Simulation summary

crystal	system	functional	remark	A_iso(¹⁷⁷Hf) [MHz]	¹⁷⁷Hf anisotropic hyperfine parameter b (A∥ = a + 2b) [MHz]
monoclinic hafnium oxide	Mo interstitial, charge -1, spin 1/2, about C1 symmetry, nucleus: Hf with 7 O at 2.12 to 2.27 Å and 1 Mo at 2.53 Å, 2.53 Å from the atom with the most spin	r2SCAN on HSE06 geometries	hardly checked against measurements for such a metal; the isotropic part lacks core polarization	7.71	-0.62